At the r2SCAN ΔSCF on r2SCAN+rVV10 geometries level, a surface Hf atom (bonded to 6 O, and to Cl of the adsorbate; 1.4 Å below the adsorbate-free surface's top heavy atom) beside intact adsorbed SiMe3Cl on clean m-HfO₂(1̄11) (coverage 0.76 per nm²) (remark: its lab check passed, but had no case like this; its calibration, in a metal, may not carry over; at best metastable, as a reacted form is lower; less sure for a transition metal in a compound) shows a binding energy Eb of the hafnium 4f7/2 level with respect to the vacuum level of the surface without adsorbates (calibrated to one measured line) of 21.74 eV.